orthorhombic LaCo$_2$Ga$_5$ in #71; DFT-PBEsol (remark: without LO-TO splitting); highest Γ-point phonon frequency 337 cm-1
hexagonal Sc$_6$RhAs$_2$ in #189; SevenNet-0 (machine-learned potential) (remark: without LO-TO splitting); highest Γ-point phonon frequency 232 cm-1
tetragonal TiTa$_4$W$_5$ in #123; DFT-PBEsol (remark: without LO-TO splitting); highest Γ-point phonon frequency 278 cm-1
Mn2Rh3Sb in P-3m1; DFT-PBEsol (remark: without LO-TO splitting); highest Γ-point phonon frequency 227 cm-1
tetragonal ZrRhAu in #107; DFT-PBEsol (remark: without LO-TO splitting); highest Γ-point phonon frequency 187 cm-1
tetragonal CdZn$_2$SeTe$_2$ in #119; PET-OMat-S (machine-learned potential) (remark: without LO-TO splitting); highest Γ-point phonon frequency 185 cm-1
tetragonal SrCuGaSi$_2$ in #119; MACE-MPA-0 (machine-learned potential) (remark: without LO-TO splitting); highest Γ-point phonon frequency 347 cm-1
orthorhombic Ca$_2$Pd$_2$Cu in #43; DFT-PBEsol (remark: without LO-TO splitting); highest Γ-point phonon frequency 251 cm-1